Compound & Symmetry & experiment & Method & Remark & Formation enthalpy [eV per atom] \\
\hline
monoclinic Hf$_2$Nb$_2$B$_3$ & C2/m & - & PET-MAD-S 1.6 (machine-learned potential) & - & -0.49 \\
TiAu4 & Pnma & - & r2SCAN & - & -0.31 \\
trigonal Ba$_3$CaGe$_2$O$_8$ & P$\bar{3}$m1 & - & MACE-MPA-0 (machine-learned potential) & - & -2.64 \\
tetragonal Cu$_4$Ga$_2$N & I4$_1$/amd & - & r2SCAN & - & 0.18 \\
TaTe2 & R-3m & - & SevenNet-l3i5 (machine-learned potential) & doubtful: it includes the strain energy of another functional's geometry & -0.35 \\
AgYPo2 & R-3m & - & HSE06 & doubtful: it includes the strain energy of another functional's geometry & -0.83 \\
rhombohedral Nb$_5$CN$_4$ & R$\bar{3}$m & - & HSE06 & doubtful: it includes the strain energy of another functional's geometry & -0.97 \\
tetragonal CoAu$_4$Mg$_3$ & I4/mmm & - & SevenNet-l3i5 (machine-learned potential) & - & -0.37 \\
CeRu2P2 & I4/mmm & - & PBEsol & - & -1.05 \\
tetragonal UNTe & P4/nmm & - & rVV10 & - & -1.36 \\
triclinic C$_{10}$H$_7$Sb$_3$ & P$\bar{1}$ & - & optB88-vdW & doubtful: it includes the strain energy of another functional's geometry & 0.42 \\
hexagonal Ni$_2$SnSb & P$\bar{6}$m2 & - & HSE06 & doubtful: it includes the strain energy of another functional's geometry & -0.35 \\
tetragonal Ni$_2$P (dinickel phosphide) & I4/mcm & Ni2P (P-62m): formation enthalpy = -44 kcal/mol (298 K) & SCAN+rVV10 & - & -0.28 \\
TiVPt2Se8 & P2/m & - & SevenNet-l3i5 (machine-learned potential) & doubtful: it includes the strain energy of another functional's geometry & -0.59 \\
monoclinic Ga$_2$AlPS$_3$ & Cm & - & r2SCAN & - & -0.85 \\
monoclinic CI$_3$F$_3$Ge & C2/m & - & LDA & doubtful: it includes the strain energy of another functional's geometry & -1.14 \\
K4CdAsP & R3m & - & PET-OMat-S (machine-learned potential) & - & -0.40 \\
tetragonal ZnPb$_4$S$_2$Se$_3$ & I$\bar{4}$m2 & - & PBEsol & - & -0.32 \\
In2GaAl2N5 & I-4m2 & - & LDA & doubtful: it includes the strain energy of another functional's geometry & -0.86 \\
hexagonal Zr$_6$RuGa$_2$ & P$\bar{6}$2m & - & SCAN & doubtful: it includes the strain energy of another functional's geometry & -0.52 \\
rhombohedral Mg$_4$Rh$_2$PtAu & R$\bar{3}$m & - & HSE06 & doubtful: it includes the strain energy of another functional's geometry & -0.76 \\
Nb5CrMn4 & P4/mmm & - & PBEsol & - & -0.12 \\
tetragonal Cu$_2$CdGeTe$_4$ & I$\bar{4}$ & - & HSE06 & doubtful: it includes the strain energy of another functional's geometry & -0.29 \\
rhombohedral AlGa$_3$N$_2$As$_2$ & R3m & - & MACE-MPA-0 (machine-learned potential) & - & -0.24 \\
tetragonal Ti$_5$WCu$_4$ & P4/mmm & - & r2SCAN & doubtful: it includes the strain energy of another functional's geometry & -0.06 \\
tetragonal ScTa$_2$Al$_4$ & I4/mmm & - & PET-MAD-S 1.6 (machine-learned potential) & - & -0.40 \\
monoclinic PtRu$_2$NiGe$_4$ & Pm & - & r2SCAN & - & -0.32 \\
monoclinic MnRh$_2$SeO$_8$ & P2/m & - & r2SCAN & - & -1.07 \\
cubic BaAgAlH$_6$ & F$\bar{4}$3m & - & PET-MAD-S 1.6 (machine-learned potential) & - & -0.20 \\
triclinic CoNi$_2$Sn$_8$ & P$\bar{1}$ & - & HSE06 & - & 0.02 \\
rhombohedral OsSb$_6$O$_{12}$ & R$\bar{3}$ & - & MACE-MPA-0 (machine-learned potential) & doubtful: it includes the strain energy of another functional's geometry & -1.35 \\
tetragonal Cu$_5$PtNi$_2$ & I4/mmm & - & HSE06 & - & 0.00 \\